Calculated properties

Task: estimate the r2SCAN result for CuAu-type LiBi(101) surface.
Answer: specific surface energy 0.3 J/m2

Task: estimate the r²SCAN+rVV10 result for rock-salt LaAs.
Answer: weighted surface energy of the Wulff shape 0.77 J/m2, area fraction of the dominant facet family in the Wulff shape 100 %, flatness of the Wulff polyhedron 1, crystal elongation from the Wulff construction 1, sphericity of the equilibrium crystal shape 0.81 and formation energy of a 5-nanometer particle -1.622 eV/atom